## LuRu3O9 (P21/m), (001) surface plane, outermost layer O, subsurface 2 Ru, from the bulk band edges
DFT (r2SCAN) results
electron affinity: 5.1 eV

## IrAs3 (Im-3), (110) surface plane, outermost layer a half layer of As, subsurface 2 As, from the bulk band edges
hybrid DFT (HSE06) results
electron affinity: 3.8 eV

## murdochite-type Ni6MnO8, (100) surface plane, outermost layer O, subsurface Ni4O2, from the bulk band edges
hybrid DFT (HSE06) results
electron affinity: 2.9 eV

## cubic TiP2O7 (Pa-3), (100) surface plane, outermost layer O, subsurface P, from the bulk band edges
DFT (r2SCAN) results
electron affinity: 6.8 eV

## InTeCl (P21/c), (100) surface, ending in TeCl over In, from the bulk band edges
hybrid DFT (HSE06) results
electron affinity: 4.2 eV

## BaNb2N4 (Cc), (010) surface plane, outermost layer N, subsurface Nb, from the bulk band edges
DFT (r2SCAN) results
electron affinity: 2.2 eV

## kermesite (Sb2OS2) (P-1), (1-10) surface plane, outermost layer S, subsurface a half layer of Sb, SbO and S, from the bulk band edges
hybrid DFT (HSE06) results
electron affinity: 4.2 eV

## Ca2Co3O8 (P-1), (001) surface plane, outermost layer Ca, subsurface 4 O, from the bulk band edges
r2SCAN+U results
electron affinity: 1.5 eV

## BaTi4O9 (Pmmn), (011) surface, ending in BaO over O, from the bulk band edges
DFT (r2SCAN) results
electron affinity: 2.7 eV

## Ba3Al2P4 (Pnma), (011) surface, ending in Ba over AlP, from the bulk band edges
hybrid DFT (HSE06) results
electron affinity: 2.0 eV

## BiO2 (Pnna), (010) surface plane, outermost layer a half layer of Bi, subsurface O, from the bulk band edges
DFT (r2SCAN) results
electron affinity: 4.2 eV

## BaZrV2O8 (P-3m1), (10-12) surface plane, outermost layer O, subsurface O, from the bulk band edges
DFT (r2SCAN) results
electron affinity: 4.2 eV

## Cu2ZnSnSeS3 (P1), (11-1) surface plane, outermost layer S, subsurface CuZn, from the bulk band edges
hybrid DFT (HSE06) results
electron affinity: 5.1 eV

## UO2(OH)2 (Cmce), (010) surface, ending in OH over O, from the bulk band edges
hybrid DFT (HSE06) results
electron affinity: 3.8 eV

## CuNi3O4 (Cmmm), (010) surface, ending in CuNiO2 over O, from the bulk band edges
hybrid DFT (HSE06) results
electron affinity: 2.1 eV

## CaIn2O4 (Fd-3m), (100) surface, ending in half a plane of Ca over 2 O, from the bulk band edges
DFT (r2SCAN) results
electron affinity: 3.2 eV